DFT results

Ba2Ca2GaSn (P-1) by HSE06 => cell volume per atom 38.2 Å3/atom
SrZrN2 (R-3m) by r2SCAN => cell volume per atom 14.6 Å3/atom